Computed values

| Formula | Space group | System | Functional | Result |
|---|---|---|---|---|
| Zr3O3N2 | Cmcm | - | HSE | calculated direct gap Eg^dir 4.21 eV; calculated SOC-corrected band gap 4.08 eV |
| CoFeHo | Imma | - | r²SCAN | RMS Fermi velocity vF,rms 3.84 10⁵ m/s; plasma frequency along the a axis 3.87 eV; ωp,b 3.40 eV; plasma energy along the c direction 3.33 eV |
| BeCa2N2 | P21/c | - | r²SCAN | ΔEf -1.04 eV per atom |
| MoTiN2 | P-6m2 | neutral missing N atom (v(N)) | r²SCAN | ΔM_tot per vacancy -2.19 μB |